DFT results

pristine ruthenium (0001) substrate, Ru atom (bonded to 8 C) of intact adsorbed RuCpEt(CO)2, 0.99 nm⁻² coverage / PBEsol ΔSCF on r2SCAN+rVV10 geometries (remark: not checked against measurements; at best metastable, as a reacted form is lower; less sure for a transition metal in a compound) / core-level Ru 3d5/2 binding-energy shift (relative to Ru bonded to 8 C in gaseous RuCpEt(CO)2, after adding the adsorbate-free surface's work function): -1.37 eV
Cu/InSe monolayer with one upper-face Se monovacancy (one Cu atom, no substrate) / RPBE on r2SCAN+rVV10 geometries (remark: the same calculation in r2SCAN+rVV10 missed its lab check) / E_sheet + E_free atom − E_sheet+atom at the most stable site: 1.91 eV / transition-state energy relative to the isolated atom, for passage through the sheet: -0.91 eV / energy of the most strongly bound site measured from the adatom state on the pristine sheet: -1.14 eV / transition-state energy for passing through the sheet, relative to an adatom on the pristine sheet: -0.14 eV
amorphous indium gallium zinc oxide with an atomic ratio of In:Ga:Zn = 2:1:1, O atom (bonded to 2 In and 1 Ga; 2.66 Å from the defect) at an O vacancy (charge 0; the missing O was bonded to 2 In and 2 Zn; nearest metals Zn at 1.6 Å, Zn at 1.9 Å, In at 2.1 Å, In at 2.5 Å and Ga at 3.4 Å) / r²SCAN (remark: not checked against measurements; a learned potential made the glass; with the core hole its sign may differ) / initial-state O 1s core-level binding energy shift relative to the O average in the defect-free film: 0.27 eV / O 1s binding energy shift in the initial-state approximation, relative to the same atom without the defect: 0.27 eV
ferroelectric LiNbO3 [R3c], interstitial Mo / DD-RSH-CAM (remark: the guest may have taken a host atom's site) / shortest Mo–O separation, defect charge +6: 1.79 Å / shortest Mo–O separation, defect charge +5: 1.79 Å / shortest Mo–O separation, defect charge +4: 1.94 Å / shortest Mo–O separation, defect charge +3: 2.09 Å
α-cristobalite SiO₂(101) with single silanols (one OH per surface Si) at 4.9 per nm², reaction O-Hf(OMe)3* → O-HfH(OMe)2* + H2C=O (β-hydride elimination; following O-H* + Hf(OMe)4 → O-Hf(OMe)3* + MeOH; the grafted Hf is bonded to one O and one OH of the surface), in-plane supercell area 1.63 nm² / r2SCAN+rVV10 / zero-point vibrational energy (ZPVE) correction to the reaction energy for forming the separated products: -0.24 eV
Pt(MeCp)Me3 adsorbed on bare Ge(100), with buckled dimers (p(2×2)), coverage 0.78 per nm², reacted: split into PtC8H13 (on Ge) and CH3 (on Ge), 1 Pt-C bond opened / r2SCAN+rVV10 (remark: this method missed its lab check; other products may be lower) / energy of reactive adsorption from the gas phase, negative for exothermic adsorption: -2.80 eV
4H-silicon carbide, B-on-C substitution (B(C)), 2a site, CN = 4 (Si), d_avg = 1.89 Å / HSE / shortest B–Si separation, defect charge +1: 1.93 Å / displacement of B from the lattice site in charge state +1: 0.06 Å / shortest B–Si separation, defect charge 0: 1.92 Å / displacement of B from the lattice site in charge state 0: 0.05 Å
zinc and zirconium co-doped zinc blende GaN, 4.17 at.% Zn and 4.17 at.% Zr on the cation sublattice, cell and ions relaxed to zero stress, single Ga₄₄Zn₂Zr₂N₄₈ SQS cell / LDA (remark: not checked against measurements) / energy referenced to the wurtzite polymorph: 22.0 meV per formula unit
interstitial H in amorphous In-Ga-Zn oxide (In:Ga:Zn = 2:1:2), mean over samples, Fermi level at the conduction band minimum, against ½H2 / HISS (remark: a learned potential made the glass; the activation energy is too high, to judge by measurements) / formation plus migration energy for long-range diffusion, from the lowest-energy site, charge state +1: 0.39 eV
gaseous TeCl(NCO)⁺, doublet, cation of: chloro(isocyanato)tellurium / ωB97X-D3(BJ) / r(Te-Cl): 2.244 Å / r(Te-N): 1.913 Å / θ_Cl-Te-N: 102 deg
individual Ir adatom on Cu(100) at +3% (tensile) in-plane biaxial strain / transition-state theory on PBEsol with r2SCAN+rVV10's prefactor (remark: not checked against measurements; the prefactor is assumed, and may be tenfold off) / Γ_ex per path for adatom exchange with a surface atom at 25 °C: 2e+06 s⁻¹ / Γ_ex per path for adatom exchange with a surface atom at 100 °C: 3.5e+07 s⁻¹ / Γ_ex per path for adatom exchange with a surface atom at 250 °C: 9.1e+08 s⁻¹ / Γ_ex per path for adatom exchange with a surface atom at 400 °C: 5.6e+09 s⁻¹
rutile TiO2, (111) film strained 50% of the way to the lattice of IrO2, space group C2/m / r2SCAN+rVV10 (remark: not checked against measurements; its symmetry isn't settled) / strain energy E_strain relative to the zero-stress cell: 8.1 meV per formula unit / mean in-plane stress (positive for tension): -1.0 GPa / in-plane lattice-mismatch strain via basal parameter a (negative if compressive): -1.20 % / in-plane strain ε_∥ applied via c (> 0 for tension): 3.56 %
gaseous AsH2(NMe2), name: (dimethylamino)arsine / r2SCAN-D4//ωB97X-D3(BJ) (remark: not checked against measurements) / ionisation energy (vertical): 8.33 eV / AIE: 7.50 eV
clean (110) surface of molybdenum, tricarbonyl(trimethylenemethane)ruthenium adsorbed on a full inhibitor layer of acetic acid (bound by AcOH → C2H3O* + O* + ½ H2; 3.9 per nm²), in-plane cell area 1.54 nm² / transition-state theory on optB88-vdW//r2SCAN+rVV10 (remark: not checked against measurements; the inhibitors move aside, over an unknown barrier; with estimated vibrations) / log10[k_des,mol (s⁻¹)] at 150 °C: 11.4 / log10[k_des,mol (s⁻¹)] at 250 °C: 12.6
HF-promoted aqueous-phase hydrolysis of the Si-O linkage in the Si(OH)F₂-OSiH₃ cluster representing SiO₂, with 3 extra explicit water molecules and 1 M etchant, via an associative route other than the lowest route identified / r2SCAN-D4/SMD//B3LYP-D4 (remark: this method missed its lab check) / effective activation Gibbs energy at 25 °C (maximum rise above the lowest preceding minimum, reactants included): 48.7 kJ mol⁻¹
C_i near the SiO₂/4H-SiC(11̄00) interface, 0.1 Å into the amorphous SiO2 from interface 1, bonded to 1 C + 1 O + 1 Si at charge +2, bonded to 1 C + 3 Si at charge -2 / HISS (remark: one site in one model; a metastable level in HSE06; includes a wider rearrangement of the stack; the same calculation in HSE06 missed its lab check) / thermodynamic transition level ε(+1/0) relative to the 4H-SiC valence band maximum: 1.22 eV